Simulation summary

According to LDA, Zn3GaO4 in I-42m has an atomic volume of 12 A^3/atom.
According to PBEsol, Ag3TlTiS4 in P-43m has an atomic volume of 25 A^3/atom.
At the PET-OMat-S (machine-learned potential) level, RhPt2Zn in Cmmm (biaxially strained by -4.5% in the (001) plane) shows an atomic volume of 14 A^3/atom.
At the r²SCAN+D3(BJ)-ATM level, Ca6SeTe3S2 in C2 shows an atomic volume of 28 A^3/atom.